First-principles data

SrFe2Ge2 (space group I4/mmm) by DFT (PBE) => calculated density 6.16 g/cm³, signed distance to the hull of all other phases (positive above) 46 meV per atom, atomisation energy per atom 4.05 eV per atom, electronic density of states at the Fermi level N(E_F) 0.48 per eV per atom
cubic perovskite LaAlO3 by r2SCAN meta-GGA => calculated density 6.54 g/cm³, signed distance to the hull of all other phases (positive above) -67 meV per atom, atomisation energy per atom 6.82 eV per atom; vs experimental value: LaAlO3 (pseudocubic perovskite, R-3c): density = 6.51 g/cm³ (single crystal, 298 K)
K2SnAs2S6 (space group P-3) by r2SCAN meta-GGA => calculated density 3.15 g/cm³, signed distance to the hull of all other phases (positive above) -25 meV per atom, atomisation energy per atom 3.31 eV per atom; vs experimental value: K2SnAs2S6 (phase not stated): density = 3.18 g/cm³ (calculated from X-ray cell)
CrTi2O6 (space group C2/m) by r2SCAN+U => calculated density 4.44 g/cm³
Mg2NI (space group P2_1/c) by r2SCAN meta-GGA => calculated density 3.44 g/cm³, atomisation energy per atom 3.37 eV per atom
LaRh2Si (space group Cmcm) by r2SCAN meta-GGA => calculated density 8.22 g/cm³, signed distance to the hull of all other phases (positive above) -30 meV per atom, atomisation energy per atom 5.94 eV per atom, electronic density of states at the Fermi level N(E_F) 0.40 per eV per atom
Hg2Mn3O8 (space group C2/m) by r2SCAN+U => calculated density 7.57 g/cm³, signed distance to the hull of all other phases (positive above) -6 meV per atom
Be4MoO3N2 (space group Pmn2_1) by r2SCAN meta-GGA => calculated density 4.39 g/cm³, atomisation energy per atom 5.96 eV per atom